{"compound": "HfSi4C5", "space_group": "R3m", "method": "PET-MAD-S 1.6 (machine-learned potential)", "softest optical mode frequency at q = 0 (negative if unstable) [cm⁻¹]": 57.60}
{"compound": "MgCdTe₂", "space_group": "P3m1", "method": "GGA-PBE", "lattice parameter a [angstrom]": 4.643, "lattice constant c [angstrom]": 7.577, "D_calc [g cm⁻³]": 4.600, "mean distance to the closest neighbouring atom [angstrom]": 2.833, "shortest bond length from Mg to its first coordination sphere [angstrom]": 2.823, "distance from Mg to its farthest first-shell neighbor [angstrom]": 2.827}